Calculated properties

Crystal & Symmetry & System & Theory & Result & observed \\
\hline
Zr3Si3N8 & R3 & -1% uniaxial strain along [0001] & GGA-PBE & mean atomic volume 12.0 Å^3/atom & - \\
WZrHf$_2$Si$_4$ & #47 & 12 GPa & r²SCAN & DOS within ~0.2 eV of E$_F$ 0.465 states/eV per atom & - \\
AlInMgO$_4$ & #74 & - & BLYP & mean atomic volume 12.0 Å^3/atom & - \\
TiSrO$_3$ & #221 & lattice fixed to that of SrMnO$_3$ & GGA-PBEsol & B$_0$ 276 GPa & TiSrO3 (perovskite, Pm-3m): bulk modulus 174 GPa (isotropic aggregate) \\